wurtzite GaN, Fe<sub>Ga</sub>–Va<sub>N</sub> complex, charge 0, spin 2, about Cs symmetry, nucleus: Ga with 3 N at 1.94 to 1.96 Å, 3.05 Å from the atom with the most spin, mean of 2 alike; HSE; ⁶⁹Ga quadrupole coupling constant 34.6 MHz; asymmetry parameter of the electric-field-gradient (EFG) tensor 0.19; integrated spin magnetization in the atom's Voronoi volume -0.007 electrons; s-projected spin magnetization within the atom's PAW sphere -0.001 electrons; p-projected spin magnetization within the atom's PAW sphere -0.004 electrons